4H-SiC, S-for-C substitution paired with a Si vacancy, 4H host, complex of charge -2 spanning the Si site (4 C atoms 1.88–1.89 Å away) and the C site (4 Si atoms 1.88–1.90 Å away) by r²SCAN (remark: such values missed their lab check; the frozen core may make Si's shifts 10 to 20% too large) → initial-state E_B(defective) − E_B(pristine) for Si 2p, averaged over 3 atoms 2.6 Å from the defect center -0.19 eV, Si 2p binding energy shift relative to defect-free bulk in the initial-state approximation (single atom 3.1 Å from the defect centre) -1.17 eV, mean Si 2p BE shift vs. defect-free bulk in the initial-state approximation (3 atoms 3.2 Å from the defect centre, lower-valued of 2 groups at this distance) -1.21 eV, initial-state ΔE_B(Si 2p) w.r.t. perfect crystal (avg. of 2 atoms at r = 3.2 Å from defect center, higher-valued of 2 site types at this r) -1.11 eV, initial-state E_B(defective) − E_B(pristine) for Si 2p, averaged over 3 atoms 3.7 Å from the defect center -1.21 eV